Simulation summary

According to r²SCAN+rVV10//rev-vdW-DF2, the reaction C2* → 2 C* on Co/Si-terminated CoSi(100) (remark: the same calculation in rev-vdW-DF2 missed its lab check; the surface itself rearranges; the slab's lower magnetic state isn't used) has an activation barrier from the adsorbed reactant of 2.37 eV.

At the rev-vdW-DF2 level, the reaction CH3CCH* → CH2CCH* + H* on N-terminated ε-TaN(10-11) (remark: this method missed its lab check) shows an activation barrier from the adsorbed reactant of 0.49 eV and an energy of the transition state relative to the gas-phase reactant of -3.04 eV.

According to optB88-vdW//rev-vdW-DF2, the reaction SiClI* → SiCl* + I* on Si-terminated ZrSi2(021) (axes c < a < b) (remark: the same calculation in rev-vdW-DF2 missed its lab check) has an activation barrier from the adsorbed reactant of 0.17 eV.

According to rev-vdW-DF2, the loss of one H atom from adsorbed CH3N(CH2)CH3 to the Rh(111) surface, leaving CH3N(CH)CH3* and H* (remark: this method missed its lab check) has an activation barrier from the adsorbed reactant of 0.40 eV.

At the r²SCAN+rVV10//rev-vdW-DF2 level, the loss of one H atom from adsorbed SiH2CH3 to the Mo(110) surface, leaving SiHCH3* and H* (remark: the same calculation in rev-vdW-DF2 missed its lab check) shows an activation barrier from the adsorbed reactant of 0.06 eV.

According to RPBE//rev-vdW-DF2, the reaction Al(iPr-amd)(CH3)2* → Al(CH3)2* + iPr-amd* on Al/Ni-terminated NiAl(110) (iPr-amd: N,N'-diisopropylacetamidinate) (remark: the reactant is unbound in this method, so this means little) has an activation barrier from the adsorbed reactant of 1.03 eV.

At the RPBE//rev-vdW-DF2 level, the loss of one H atom from adsorbed BH3 to the W(110) surface, leaving BH2* and H* shows an activation barrier from the adsorbed reactant of 0.33 eV and an energy of the transition state relative to the gas-phase reactant of -2.31 eV.

According to r²SCAN+rVV10//rev-vdW-DF2, the reaction HF* → F* + H* on Mo/N-terminated β-Mo2N(001) (remark: the same calculation in rev-vdW-DF2 missed its lab check) has an activation barrier from the adsorbed reactant of 0.06 eV and an energy of the transition state relative to the gas-phase reactant of -0.54 eV.